Calculated properties

OsPt₄Th₅ (space group No. 87) by r2SCAN+rVV10 => elongation of the Wulff polyhedron 1, flatness of the minimum-surface-energy crystal shape 1.005, area-weighted mean surface energy from the Wulff construction 1.31 J m⁻², 5 nm particle formation energy -0.791 eV per atom, Wadell sphericity of the Wulff polyhedron 0.87
B₄Mo₃ (space group No. 71) by r2SCAN => elongation of the Wulff polyhedron 1.1, flatness of the minimum-surface-energy crystal shape 1.1, percentage of total facet area from the dominant form in the equilibrium morphology 66 %, area-weighted mean surface energy from the Wulff construction 2.06 J m⁻², 5 nm particle formation energy -0.264 eV per atom, Wadell sphericity of the Wulff polyhedron 0.88
La₂O₅Ti (space group No. 62) by r2SCAN => elongation of the Wulff polyhedron 1.3, flatness of the minimum-surface-energy crystal shape 1.25, percentage of total facet area from the dominant form in the equilibrium morphology 59 %, area-weighted mean surface energy from the Wulff construction 0.81 J m⁻², 5 nm particle formation energy -3.571 eV per atom, Wadell sphericity of the Wulff polyhedron 0.868
Sc₈Te (space group No. 189) by r2SCAN+rVV10 => elongation of the Wulff polyhedron 1.06, flatness of the minimum-surface-energy crystal shape 1, percentage of total facet area from the dominant form in the equilibrium morphology 24 %, area-weighted mean surface energy from the Wulff construction 1.409 J m⁻², 5 nm particle formation energy -0.045 eV per atom, Wadell sphericity of the Wulff polyhedron 0.98
Mg2HgF6 (space group P-31m) by r2SCAN+rVV10 => elongation of the Wulff polyhedron 1, flatness of the minimum-surface-energy crystal shape 1.144, percentage of total facet area from the dominant form in the equilibrium morphology 84 %, area-weighted mean surface energy from the Wulff construction 0.70 J m⁻², 5 nm particle formation energy -3.041 eV per atom, Wadell sphericity of the Wulff polyhedron 0.92
LaSb₃Ti (space group No. 57) by r2SCAN+rVV10 => elongation of the Wulff polyhedron 1, flatness of the minimum-surface-energy crystal shape 1.27, percentage of total facet area from the dominant form in the equilibrium morphology 20 %, area-weighted mean surface energy from the Wulff construction 1.017 J m⁻², 5 nm particle formation energy -0.673 eV per atom, Wadell sphericity of the Wulff polyhedron 0.95
OZr₄ (space group No. 148) by r2SCAN => elongation of the Wulff polyhedron 1.03, flatness of the minimum-surface-energy crystal shape 1, percentage of total facet area from the dominant form in the equilibrium morphology 32 %, area-weighted mean surface energy from the Wulff construction 1.851 J m⁻², 5 nm particle formation energy -0.941 eV per atom, Wadell sphericity of the Wulff polyhedron 0.95
GeSc₄Te₃ (space group No. 65) by r2SCAN+rVV10 => elongation of the Wulff polyhedron 1.05, flatness of the minimum-surface-energy crystal shape 1.012, percentage of total facet area from the dominant form in the equilibrium morphology 67 %, area-weighted mean surface energy from the Wulff construction 0.66 J m⁻², 5 nm particle formation energy -1.141 eV per atom, Wadell sphericity of the Wulff polyhedron 0.81
Sc4TcGa (space group P21/m) by r2SCAN => elongation of the Wulff polyhedron 1.12, flatness of the minimum-surface-energy crystal shape 1.042, percentage of total facet area from the dominant form in the equilibrium morphology 17 %, area-weighted mean surface energy from the Wulff construction 1.44 J m⁻², 5 nm particle formation energy -0.154 eV per atom, Wadell sphericity of the Wulff polyhedron 0.96
GeIn₃O₆ (space group No. 36) by r2SCAN => elongation of the Wulff polyhedron 1.03, flatness of the minimum-surface-energy crystal shape 1.04, percentage of total facet area from the dominant form in the equilibrium morphology 55 %, area-weighted mean surface energy from the Wulff construction 0.461 J m⁻², 5 nm particle formation energy -1.621 eV per atom, Wadell sphericity of the Wulff polyhedron 0.92
GaLi₃Rh₂ (space group No. 70) by r2SCAN => elongation of the Wulff polyhedron 1.06, flatness of the minimum-surface-energy crystal shape 1.03, percentage of total facet area from the dominant form in the equilibrium morphology 36 %, area-weighted mean surface energy from the Wulff construction 1.131 J m⁻², 5 nm particle formation energy -0.239 eV per atom, Wadell sphericity of the Wulff polyhedron 0.95
CO₅Sc₅ (space group No. 12) by r2SCAN => elongation of the Wulff polyhedron 1.06, flatness of the minimum-surface-energy crystal shape 1.03, percentage of total facet area from the dominant form in the equilibrium morphology 32 %, area-weighted mean surface energy from the Wulff construction 1.19 J m⁻², 5 nm particle formation energy -2.964 eV per atom, Wadell sphericity of the Wulff polyhedron 0.83
Rb₂Se₅ (space group No. 19) by r2SCAN+rVV10 => elongation of the Wulff polyhedron 1.06, flatness of the minimum-surface-energy crystal shape 1, percentage of total facet area from the dominant form in the equilibrium morphology 27 %, area-weighted mean surface energy from the Wulff construction 0.25 J m⁻², 5 nm particle formation energy -0.645 eV per atom, Wadell sphericity of the Wulff polyhedron 0.912
As₂STm₃ (space group No. 71) by r2SCAN => elongation of the Wulff polyhedron 1.03, flatness of the minimum-surface-energy crystal shape 1.003, area-weighted mean surface energy from the Wulff construction 0.77 J m⁻², 5 nm particle formation energy -1.819 eV per atom, Wadell sphericity of the Wulff polyhedron 0.81
Na2TiF5 (space group P21/c) by r2SCAN => elongation of the Wulff polyhedron 1.26, flatness of the minimum-surface-energy crystal shape 1.04, percentage of total facet area from the dominant form in the equilibrium morphology 39 %, area-weighted mean surface energy from the Wulff construction 0.395 J m⁻², 5 nm particle formation energy -3.307 eV per atom, Wadell sphericity of the Wulff polyhedron 0.88
Ba2Ca2Zn (space group I4/mmm) by r2SCAN+rVV10 => elongation of the Wulff polyhedron 1, flatness of the minimum-surface-energy crystal shape 1.135, area-weighted mean surface energy from the Wulff construction 0.49 J m⁻², 5 nm particle formation energy 0.095 eV per atom, Wadell sphericity of the Wulff polyhedron 0.93
Bi₂PdPt (space group No. 164) by r2SCAN+rVV10 (remark: with most of the surface rearranged) => elongation of the Wulff polyhedron 1.11, flatness of the minimum-surface-energy crystal shape 1, percentage of total facet area from the dominant form in the equilibrium morphology 38 %, area-weighted mean surface energy from the Wulff construction 0.937 J m⁻², 5 nm particle formation energy -0.130 eV per atom, Wadell sphericity of the Wulff polyhedron 0.96
AlBi₈In₇ (space group No. 216) by r2SCAN+rVV10 => elongation of the Wulff polyhedron 1, flatness of the minimum-surface-energy crystal shape 1, percentage of total facet area from the dominant form in the equilibrium morphology 88 %, area-weighted mean surface energy from the Wulff construction 0.447 J m⁻², 5 nm particle formation energy 0.107 eV per atom, Wadell sphericity of the Wulff polyhedron 0.93
NiScSi₃ (space group No. 65) by r2SCAN+rVV10 => elongation of the Wulff polyhedron 1.2, flatness of the minimum-surface-energy crystal shape 1.056, area-weighted mean surface energy from the Wulff construction 1.77 J m⁻², 5 nm particle formation energy -0.438 eV per atom, Wadell sphericity of the Wulff polyhedron 0.92
Li2Mg (space group C2/m) by r2SCAN+rVV10 => elongation of the Wulff polyhedron 1.01, flatness of the minimum-surface-energy crystal shape 1.053, percentage of total facet area from the dominant form in the equilibrium morphology 15 %, area-weighted mean surface energy from the Wulff construction 0.66 J m⁻², 5 nm particle formation energy 0.078 eV per atom, Wadell sphericity of the Wulff polyhedron 0.96
Ba₂O₇SrTi₂ (space group No. 139) by r2SCAN+rVV10 => elongation of the Wulff polyhedron 1, flatness of the minimum-surface-energy crystal shape 1.859, percentage of total facet area from the dominant form in the equilibrium morphology 48 %, area-weighted mean surface energy from the Wulff construction 0.88 J m⁻², 5 nm particle formation energy -3.315 eV per atom, Wadell sphericity of the Wulff polyhedron 0.84
C₂TaZr₂ (space group No. 15) by r2SCAN => elongation of the Wulff polyhedron 1.06, flatness of the minimum-surface-energy crystal shape 1.02, percentage of total facet area from the dominant form in the equilibrium morphology 58 %, area-weighted mean surface energy from the Wulff construction 2.097 J m⁻², 5 nm particle formation energy -0.541 eV per atom, Wadell sphericity of the Wulff polyhedron 0.85
CrF₄Sr (space group No. 140) by r2SCAN => elongation of the Wulff polyhedron 1.07, flatness of the minimum-surface-energy crystal shape 1, percentage of total facet area from the dominant form in the equilibrium morphology 35 %, area-weighted mean surface energy from the Wulff construction 0.61 J m⁻², 5 nm particle formation energy -3.427 eV per atom, Wadell sphericity of the Wulff polyhedron 0.93
La₃O₁₀Re₂ (space group No. 12) by r2SCAN (remark: with most of the surface rearranged) => elongation of the Wulff polyhedron 1.17, flatness of the minimum-surface-energy crystal shape 1.364, percentage of total facet area from the dominant form in the equilibrium morphology 38 %, area-weighted mean surface energy from the Wulff construction 0.79 J m⁻², 5 nm particle formation energy -2.769 eV per atom, Wadell sphericity of the Wulff polyhedron 0.91